Relaxed structures from a DFT study of the etch step (*O)3Si(OH) + HF(g) + HF(g) → (*O)2SiF(OH) + *OH + HF(g) (HF breaking the Si-O back bond, with a second HF as the proton's relay) on amorphous SiO2 with 2.1 OSiMe3 and 2.1 OH per nm²

They can include metastable forms, forms that only their symmetry keeps from distorting, and reference structures, such as a clean host or a free molecule. Many lattices were held, and may come from another functional. Learned potentials proposed many of the starting structures, and made any amorphous part.

A slab (9 C, 2 F, 38 H, 60 O and 32 Si atoms), relaxed in r2SCAN+rVV10 with the first 34 atoms held:
141
Lattice="12.0481 0 0 -0.1842 12.0409 0 0 0 27.5" pbc="T T F"
H 6.495 8.504 6
H 1.397 2.37 6.221
H 5.891 4.253 6.189
H 11.44 11.547 6.235
O 0.269 11.591 6.618
O 0.771 2.226 6.933
O 8.161 3.645 7.092
H 10.633 4.226 7.212
Si 6.606 3.958 7.436
Si 6.571 8.685 7.449
Si 0.771 0.764 7.654
O 7.192 10.182 7.743
H 2.94 4.14 7.884
Si 9.444 3.98 8.027
O 5.941 2.668 8.148
O 7.549 7.546 8.092
O 5.076 8.57 8.086
O 2.237 0.405 8.21
O 6.488 5.182 8.481
O 9.145 0.083 8.704
O 11.695 0.874 8.784
O 9.067 5.368 8.81
O 3.884 10.753 8.875
O 9.703 2.679 8.951
Si 7.654 6.183 8.968
Si 7.948 10.878 9
Si 3.326 0.06 9.347
Si 10.2 1.178 9.301
Si 4.285 9.267 9.312
O 8.806 9.659 9.647
O 2.968 8.441 9.835
O 6.863 11.426 10.101
O 5.329 9.28 10.562
O 2.308 11.819 10.685
Si 3.01 4.298 9.331
O 3.016 5.896 9.451
O 4.474 1.161 9.662
Si 5.364 2.517 9.669
O 4.378 3.745 9.991
O 1.797 3.612 10.165
O 7.324 6.434 10.532
Si 2.855 7.018 10.571
O 6.526 2.622 10.814
O 10.328 1.085 10.906
Si 9.208 9.47 11.21
O 1.416 6.791 11.28
O 10.693 10.012 11.458
O 11.729 3.246 11.568
O 4.146 7.019 11.571
Si 1.296 3.324 11.684
O 9.016 7.962 11.721
Si 7.106 11.472 11.7
O 9.038 3.16 11.792
Si 10.449 2.34 11.94
Si 4.976 8.387 11.904
Si 7.6 2.433 12.019
Si 7.675 7.073 11.972
Si 2.01 0.306 12.133
O 7.921 0.85 12.081
O 8.187 10.356 12.103
O 1.986 1.938 12.22
O 0.318 11.85 12.355
O 6.419 7.989 12.499
O 1.671 4.587 12.66
Si 1.153 6.138 12.749
O 5.848 11.251 12.699
O 3.969 9.245 12.837
Si 11.431 10.61 12.765
O 7.966 6.006 13.134
O 11.679 6.21 13.304
O 0.311 9.388 13.271
O 2.766 11.629 13.259
O 10.71 1.806 13.433
O 7.116 2.767 13.535
O 1.943 7.184 13.731
O 10.335 11.212 13.822
Si 3.348 10.265 13.919
Si 1.15 8.49 14.334
Si 5.964 11.225 14.337
Si 10.295 0.664 14.496
H 8.003 10.299 14.47
Si 8.28 6.279 14.729
O 9.701 7.073 14.807
O 6.2 0.688 14.878
O 8.737 0.962 14.853
Si 7.356 1.817 14.851
Si 11.233 6.596 14.853
O 2.288 9.504 14.88
O 7.123 10.222 14.863
O 4.565 10.646 14.931
H 7.026 8.106 15.201
O 7.11 7.165 15.408
O 0.062 7.9 15.36
O 8.533 4.917 15.521
H 4.507 4.125 15.687
H 7.891 4.215 15.712
O 11.188 0.743 15.814
O 11.561 5.366 15.803
H 1.96 3.53 16.042
O 7.186 2.725 16.161
H 10.417 9.726 16.29
H 0.515 2.588 16.428
H 5.536 5.359 16.434
H 4.483 10.28 16.54
C 4.968 4.444 16.628
H 1.244 10.89 16.694
C 1.198 3.35 16.809
H 4.423 1.274 16.872
H 2.253 6.422 16.878
H 9.02 10.633 16.905
C 10.072 10.387 17.091
Si 0.302 4.931 17.202
Si 11.117 11.921 17.247
Si 6.032 3.1 17.34
H 4.158 4.698 17.319
H 1.648 0.396 17.523
F 4.577 10.107 17.469
C 0.861 11.524 17.499
C 5.042 1.577 17.722
H 1.708 2.948 17.691
C 1.521 6.251 17.676
H 1.049 7.211 17.9
H 5.673 0.726 17.994
H 10.107 9.81 18.021
H 10.262 4.022 18.147
H 9.63 1.324 18.346
H 3.359 9.441 18.392
H 1.027 10.982 18.435
H 7.644 4.548 18.504
C 11.032 4.717 18.494
C 10.639 0.977 18.591
H 4.373 1.77 18.568
H 2.081 5.956 18.569
H 11.269 1.859 18.735
H 10.544 5.676 18.695
C 7.018 3.697 18.79
F 2.7 9.074 18.948
H 7.673 2.915 19.185
H 11.431 4.343 19.441
H 10.588 0.443 19.545
H 6.362 4.023 19.602

A slab (9 C, 1 F, 37 H, 60 O and 32 Si atoms), relaxed in r2SCAN+rVV10 with the first 34 atoms held:
139
Lattice="12.0481 0 0 -0.1842 12.0409 0 0 0 27.5" pbc="T T F"
H 6.495 8.504 6
H 1.397 2.37 6.221
H 5.891 4.253 6.189
H 11.44 11.547 6.235
O 0.269 11.591 6.618
O 0.771 2.226 6.933
O 8.161 3.645 7.092
H 10.633 4.226 7.212
Si 6.606 3.958 7.436
Si 6.571 8.685 7.449
Si 0.771 0.764 7.654
O 7.192 10.182 7.743
H 2.94 4.14 7.884
Si 9.444 3.98 8.027
O 5.941 2.668 8.148
O 7.549 7.546 8.092
O 5.076 8.57 8.086
O 2.237 0.405 8.21
O 6.488 5.182 8.481
O 9.145 0.083 8.704
O 11.695 0.874 8.784
O 9.067 5.368 8.81
O 3.884 10.753 8.875
O 9.703 2.679 8.951
Si 7.654 6.183 8.968
Si 7.948 10.878 9
Si 3.326 0.06 9.347
Si 10.2 1.178 9.301
Si 4.285 9.267 9.312
O 8.806 9.659 9.647
O 2.968 8.441 9.835
O 6.863 11.426 10.101
O 5.329 9.28 10.562
O 2.308 11.819 10.685
Si 3.033 4.291 9.338
O 3.062 5.888 9.477
O 4.469 1.162 9.647
Si 5.373 2.499 9.666
O 4.402 3.735 10.004
O 1.819 3.59 10.161
O 7.326 6.435 10.528
Si 2.85 7.022 10.578
O 6.555 2.56 10.794
O 10.345 1.104 10.909
O 1.395 6.759 11.25
Si 9.094 9.507 11.252
O 10.537 10.136 11.531
O 11.744 3.255 11.579
O 4.104 7.068 11.619
Si 1.315 3.305 11.681
Si 7.003 11.528 11.686
O 9.035 3.153 11.825
O 8.989 7.986 11.751
Si 4.982 8.411 11.936
Si 10.462 2.349 11.953
Si 7.613 2.389 12.012
Si 7.671 7.056 11.971
O 7.984 0.812 12.117
O 7.951 10.293 12.145
Si 2.03 0.278 12.153
O 1.983 1.915 12.23
O 5.526 11.558 12.332
O 0.347 11.797 12.402
O 6.411 7.943 12.515
O 1.719 4.571 12.645
Si 1.164 6.109 12.728
Si 11.367 10.635 12.822
O 4.102 9.288 12.966
H 5.618 0.134 13.076
O 7.982 5.958 13.096
O 11.704 6.107 13.328
O 0.147 9.329 13.297
O 2.813 11.643 13.282
O 10.717 1.832 13.454
O 7.024 2.686 13.498
O 1.928 7.207 13.67
O 10.323 11.278 13.9
H 7.372 10.019 14.012
Si 3.391 10.298 14.007
Si 1.101 8.478 14.301
H 4.314 3.447 14.502
Si 10.292 0.73 14.554
Si 8.308 6.142 14.694
O 6.263 0.519 14.779
Si 7.302 1.775 14.831
H 5.222 4.933 14.829
O 9.712 6.957 14.817
O 2.211 9.523 14.816
Si 11.254 6.505 14.866
O 7.01 9.989 14.913
O 8.752 1.081 14.957
O 4.419 10.688 15.181
C 4.602 4.156 15.287
H 7.03 7.905 15.283
O 8.565 4.711 15.364
O 7.129 6.956 15.447
O 0.091 7.802 15.369
Si 5.947 11.085 15.446
H 3.684 4.641 15.637
H 7.879 4.131 15.731
O 11.548 5.275 15.839
O 11.19 0.825 15.876
O 6.937 2.692 16.106
H 10.626 9.696 16.209
H 4.095 1.268 16.591
H 1.377 11.109 16.581
Si 5.48 3.322 16.698
H 9.169 10.516 16.78
H 0.735 2.755 16.905
C 10.223 10.327 17.006
F 6.182 11.179 17
H 1.937 4.02 17.19
Si 11.175 11.911 17.239
C 4.481 1.916 17.385
H 9.727 3.427 17.535
C 0.986 3.61 17.541
Si 11.705 4.908 17.45
C 0.944 11.597 17.459
H 1.677 0.486 17.633
H 6.514 5.391 17.563
H 3.616 2.303 17.933
H 10.254 9.742 17.932
C 5.989 4.537 18.002
H 9.314 5.072 18.025
H 1.121 6.84 17.997
H 5.066 1.297 18.071
C 10.079 4.293 18.102
H 11.471 7.238 18.255
H 1.121 10.94 18.317
C 0.17 6.446 18.367
H 9.606 1.05 18.532
H 5.111 4.927 18.527
H 1.134 3.247 18.563
C 10.66 0.799 18.689
H 6.646 4.071 18.743
H 11.203 1.727 18.876
H 10.165 4.004 19.154
H 0.281 6.242 19.437
H 10.723 0.184 19.593

A slab (9 C, 1 F, 37 H, 60 O and 32 Si atoms), relaxed in r2SCAN+rVV10 with the first 34 atoms held:
139
Lattice="12.0481 0 0 -0.1842 12.0409 0 0 0 27.5" pbc="T T F"
H 6.495 8.504 6
H 1.397 2.37 6.221
H 5.891 4.253 6.189
H 11.44 11.547 6.235
O 0.269 11.591 6.618
O 0.771 2.226 6.933
O 8.161 3.645 7.092
H 10.633 4.226 7.212
Si 6.606 3.958 7.436
Si 6.571 8.685 7.449
Si 0.771 0.764 7.654
O 7.192 10.182 7.743
H 2.94 4.14 7.884
Si 9.444 3.98 8.027
O 5.941 2.668 8.148
O 7.549 7.546 8.092
O 5.076 8.57 8.086
O 2.237 0.405 8.21
O 6.488 5.182 8.481
O 9.145 0.083 8.704
O 11.695 0.874 8.784
O 9.067 5.368 8.81
O 3.884 10.753 8.875
O 9.703 2.679 8.951
Si 7.654 6.183 8.968
Si 7.948 10.878 9
Si 3.326 0.06 9.347
Si 10.2 1.178 9.301
Si 4.285 9.267 9.312
O 8.806 9.659 9.647
O 2.968 8.441 9.835
O 6.863 11.426 10.101
O 5.329 9.28 10.562
O 2.308 11.819 10.685
Si 3.031 4.288 9.338
O 3.067 5.886 9.481
O 4.483 1.148 9.655
Si 5.381 2.496 9.676
O 4.396 3.725 10.001
O 1.81 3.594 10.154
O 7.323 6.431 10.527
Si 2.84 7.02 10.578
O 6.548 2.558 10.821
O 10.331 1.097 10.908
O 1.382 6.763 11.24
Si 9.105 9.5 11.247
O 10.555 10.115 11.514
O 11.725 3.253 11.559
O 4.09 7.068 11.627
Si 1.294 3.308 11.671
O 8.989 7.979 11.742
Si 7.019 11.528 11.69
O 9.022 3.14 11.843
Si 4.98 8.396 11.938
H 4.876 11.115 11.858
Si 10.45 2.341 11.955
Si 7.673 7.05 11.972
O 7.97 0.808 12.15
Si 7.594 2.386 12.058
O 7.975 10.297 12.142
Si 2.017 0.286 12.152
O 1.966 1.919 12.217
O 5.555 11.573 12.363
O 0.337 11.798 12.379
O 6.412 7.944 12.505
O 1.692 4.575 12.634
Si 1.144 6.114 12.72
Si 11.376 10.622 12.807
O 4.107 9.342 12.92
O 7.975 5.965 13.109
O 11.684 6.131 13.314
O 0.175 9.327 13.274
O 2.801 11.635 13.267
O 10.745 1.815 13.446
O 7.048 2.693 13.557
O 1.927 7.198 13.661
O 10.335 11.257 13.886
H 7.406 10.067 13.988
Si 3.393 10.311 14.018
Si 1.109 8.473 14.292
Si 10.318 0.711 14.546
Si 8.273 6.22 14.709
O 9.697 7.008 14.805
O 2.224 9.509 14.811
O 6.29 0.535 14.898
O 8.786 1.057 14.943
Si 7.331 1.762 14.879
Si 11.23 6.53 14.853
O 7.011 9.993 14.871
H 7.052 8.052 15.224
O 4.424 10.676 15.185
O 7.107 7.099 15.395
O 0.09 7.812 15.358
Si 5.953 11.079 15.444
O 8.497 4.823 15.452
H 7.8 4.203 15.72
O 11.51 5.293 15.819
O 11.236 0.798 15.856
H 4.011 2.281 16.099
O 7.065 2.696 16.164
H 10.623 9.684 16.209
H 1.402 11.015 16.6
H 0.732 2.753 16.814
H 5.345 5.149 16.759
H 9.183 10.525 16.794
H 1.94 4.027 17.022
C 10.238 10.321 17.009
F 6.175 11.058 17.01
H 4.494 0.918 17.121
C 4.406 2.006 17.082
Si 11.214 11.892 17.227
C 1.014 3.611 17.431
Si 11.723 4.899 17.416
C 0.98 11.564 17.446
H 1.721 0.459 17.549
Si 6.012 2.864 17.463
H 9.747 3.415 17.51
C 5.767 4.693 17.66
H 3.657 2.299 17.826
H 6.71 5.207 17.87
H 10.27 9.738 17.936
H 1.146 6.822 17.978
C 10.115 4.262 18.096
H 9.351 5.044 18.06
H 11.499 7.214 18.27
H 1.161 10.966 18.345
H 1.228 3.251 18.442
C 0.2 6.421 18.353
H 9.675 1.079 18.511
H 5.084 4.902 18.49
C 10.72 0.799 18.675
H 7.045 1.049 18.782
H 11.286 1.712 18.867
C 6.832 2.11 18.948
H 10.229 3.94 19.136
H 7.772 2.618 19.183
H 0.327 6.193 19.416
H 10.758 0.181 19.578
H 6.184 2.183 19.827

A slab (9 C, 1 F, 37 H, 60 O and 32 Si atoms), relaxed in r2SCAN+rVV10 with the first 34 atoms held:
139
Lattice="12.0481 0 0 -0.1842 12.0409 0 0 0 27.5" pbc="T T F"
H 6.495 8.504 6
H 1.397 2.37 6.221
H 5.891 4.253 6.189
H 11.44 11.547 6.235
O 0.269 11.591 6.618
O 0.771 2.226 6.933
O 8.161 3.645 7.092
H 10.633 4.226 7.212
Si 6.606 3.958 7.436
Si 6.571 8.685 7.449
Si 0.771 0.764 7.654
O 7.192 10.182 7.743
H 2.94 4.14 7.884
Si 9.444 3.98 8.027
O 5.941 2.668 8.148
O 7.549 7.546 8.092
O 5.076 8.57 8.086
O 2.237 0.405 8.21
O 6.488 5.182 8.481
O 9.145 0.083 8.704
O 11.695 0.874 8.784
O 9.067 5.368 8.81
O 3.884 10.753 8.875
O 9.703 2.679 8.951
Si 7.654 6.183 8.968
Si 7.948 10.878 9
Si 3.326 0.06 9.347
Si 10.2 1.178 9.301
Si 4.285 9.267 9.312
O 8.806 9.659 9.647
O 2.968 8.441 9.835
O 6.863 11.426 10.101
O 5.329 9.28 10.562
O 2.308 11.819 10.685
Si 3.03 4.291 9.34
O 3.052 5.888 9.487
O 4.466 1.164 9.645
Si 5.372 2.499 9.665
O 4.401 3.737 10.002
O 1.817 3.595 10.167
O 7.318 6.422 10.53
Si 2.838 7.025 10.583
O 6.554 2.563 10.791
O 10.348 1.101 10.909
Si 9.105 9.511 11.248
O 1.382 6.768 11.258
O 10.56 10.117 11.53
O 11.74 3.255 11.583
O 4.09 7.078 11.628
Si 1.31 3.309 11.685
O 8.997 7.976 11.727
Si 7.015 11.509 11.698
O 9.034 3.153 11.813
Si 4.974 8.419 11.932
Si 10.457 2.346 11.952
Si 7.614 2.383 12.005
Si 7.683 7.059 11.956
O 7.982 0.811 12.125
O 7.971 10.284 12.116
Si 2.034 0.281 12.154
O 1.982 1.919 12.232
O 5.535 11.567 12.341
O 0.354 11.796 12.409
O 6.394 7.909 12.521
O 1.703 4.579 12.652
Si 1.155 6.121 12.739
Si 11.368 10.635 12.826
O 4.126 9.289 12.991
H 5.662 0.106 13.117
O 7.995 5.983 13.116
O 0.152 9.336 13.321
O 2.823 11.65 13.281
O 11.7 6.132 13.358
O 10.704 1.836 13.457
O 7.037 2.717 13.491
O 1.935 7.212 13.677
O 10.321 11.283 13.896
Si 3.412 10.317 14.016
Si 1.122 8.492 14.312
H 4.319 3.617 14.529
H 6.497 7.55 14.493
Si 10.272 0.728 14.552
Si 8.301 6.322 14.69
O 6.218 0.6 14.833
Si 7.297 1.818 14.835
H 5.339 5.029 14.814
O 9.728 7.073 14.833
O 2.235 9.533 14.822
Si 11.254 6.554 14.891
O 8.74 1.111 14.962
O 7.097 10.254 15.063
O 7.143 7.377 15.195
O 4.426 10.708 15.2
C 4.671 4.309 15.3
H 7.218 9.323 15.312
O 0.131 7.815 15.4
O 8.438 5.012 15.59
Si 5.907 11.196 15.568
H 7.81 4.28 15.701
H 3.801 4.868 15.661
O 11.174 0.826 15.874
O 11.475 5.316 15.87
O 6.966 2.789 16.086
H 10.651 9.697 16.228
H 4.077 1.401 16.558
H 1.389 11.107 16.592
Si 5.52 3.42 16.7
H 0.653 2.764 16.838
H 9.194 10.52 16.794
H 1.9 4.001 17.033
C 10.248 10.328 17.023
F 5.98 11.393 17.134
Si 11.186 11.923 17.238
C 4.465 2.042 17.356
C 0.961 11.637 17.448
C 0.971 3.608 17.458
Si 11.716 4.934 17.467
H 1.684 0.541 17.561
H 9.7 3.507 17.638
H 6.613 5.422 17.659
H 3.602 2.466 17.877
H 1.206 6.826 17.959
H 10.283 9.751 17.954
H 5.009 1.411 18.063
C 6.033 4.582 18.05
C 10.112 4.351 18.198
H 9.369 5.152 18.176
H 11.582 7.264 18.306
H 1.16 11.032 18.339
C 0.264 6.451 18.37
H 9.616 1.049 18.539
H 1.191 3.234 18.462
H 5.152 4.991 18.557
C 10.673 0.809 18.69
H 6.644 4.069 18.799
H 11.207 1.745 18.869
H 10.246 4.038 19.238
H 0.422 6.23 19.431
H 10.748 0.201 19.598

A slab (9 C, 1 F, 37 H, 60 O and 32 Si atoms), relaxed in r2SCAN+rVV10 with the first 34 atoms held:
139
Lattice="12.0481 0 0 -0.1842 12.0409 0 0 0 27.5" pbc="T T F"
H 6.495 8.504 6
H 1.397 2.37 6.221
H 5.891 4.253 6.189
H 11.44 11.547 6.235
O 0.269 11.591 6.618
O 0.771 2.226 6.933
O 8.161 3.645 7.092
H 10.633 4.226 7.212
Si 6.606 3.958 7.436
Si 6.571 8.685 7.449
Si 0.771 0.764 7.654
O 7.192 10.182 7.743
H 2.94 4.14 7.884
Si 9.444 3.98 8.027
O 5.941 2.668 8.148
O 7.549 7.546 8.092
O 5.076 8.57 8.086
O 2.237 0.405 8.21
O 6.488 5.182 8.481
O 9.145 0.083 8.704
O 11.695 0.874 8.784
O 9.067 5.368 8.81
O 3.884 10.753 8.875
O 9.703 2.679 8.951
Si 7.654 6.183 8.968
Si 7.948 10.878 9
Si 3.326 0.06 9.347
Si 10.2 1.178 9.301
Si 4.285 9.267 9.312
O 8.806 9.659 9.647
O 2.968 8.441 9.835
O 6.863 11.426 10.101
O 5.329 9.28 10.562
O 2.308 11.819 10.685
Si 2.984 4.301 9.325
O 3.022 5.9 9.434
Si 5.344 2.531 9.65
O 4.476 1.16 9.666
O 4.34 3.737 9.988
O 1.762 3.633 10.156
O 7.349 6.42 10.532
Si 2.843 7.015 10.554
O 6.546 2.729 10.716
O 10.342 1.106 10.913
O 1.397 6.784 11.243
Si 9.273 9.497 11.189
O 10.76 10.034 11.445
O 11.748 3.255 11.627
O 4.12 7.027 11.578
O 9.055 3.211 11.734
Si 1.314 3.334 11.691
O 9.057 7.987 11.702
Si 7.157 11.49 11.734
Si 10.441 2.367 11.948
Si 7.592 2.526 11.925
Si 7.753 7.058 11.945
Si 4.971 8.378 11.892
O 7.851 0.938 11.975
Si 2.034 0.315 12.141
O 8.295 10.418 12.068
O 2.019 1.951 12.21
O 6.434 7.923 12.447
O 0.345 11.872 12.412
O 1.724 4.607 12.649
Si 1.184 6.154 12.73
Si 11.403 10.665 12.798
O 4.083 9.267 12.904
O 6.115 11.167 12.953
O 8.069 6.012 13.105
O 2.818 11.642 13.238
O 11.729 6.189 13.324
O 7.032 2.957 13.379
O 0.208 9.422 13.387
O 10.623 1.851 13.463
O 1.967 7.252 13.661
H 6.73 8.659 13.831
O 10.27 11.294 13.789
Si 3.414 10.317 13.96
Si 1.165 8.522 14.337
Si 10.033 0.707 14.444
Si 6.131 10.659 14.524
O 8.441 1.036 14.581
O 5.695 1.224 14.64
Si 7.13 1.995 14.692
Si 8.477 6.021 14.694
O 6.796 9.19 14.652
Si 11.336 6.543 14.892
O 9.787 6.972 14.875
O 2.301 9.545 14.855
O 4.58 10.725 14.993
O 8.921 4.55 15.144
H 4.374 3.756 15.294
H 1.962 3.461 15.384
O 0.176 7.829 15.41
H 5.319 0.901 15.464
O 7.258 6.584 15.599
H 7.07 7.536 15.561
H 0.627 2.337 15.699
H 8.322 3.993 15.673
H 5.23 5.258 15.697
F 6.882 11.356 15.737
O 11.683 5.295 15.805
O 10.684 0.774 15.908
O 7.187 2.824 16.086
C 4.765 4.363 16.117
C 1.312 3.053 16.164
H 10.806 9.679 16.252
H 9.079 10.039 16.274
H 3.915 4.673 16.732
C 10.008 10.131 16.846
H 1.943 2.504 16.871
Si 0.353 4.413 16.994
Si 5.985 3.396 17.124
H 4.481 1.386 17.263
H 2.165 6.078 17.315
Si 10.369 11.897 17.298
H 10.365 3.132 17.435
H 0.763 11.647 17.533
H 8.235 0.545 17.719
H 9.894 9.526 17.752
C 5.158 1.93 17.932
H 7.401 5.253 17.893
C 11.021 3.756 18.049
C 1.458 5.555 17.967
C 0.143 0 18.163
C 9.148 0.524 18.323
H 5.884 1.22 18.339
H 0.383 1.04 18.399
C 6.885 4.42 18.379
H 10.421 4.579 18.45
H 0.867 6.318 18.484
H 9.334 1.533 18.695
H 2.036 5.013 18.723
H 4.538 2.281 18.765
H 11.378 3.157 18.892
H 7.622 3.821 18.921
H 6.19 4.843 19.11
H -0.038 11.473 19.098
H 8.776 11.913 19.183
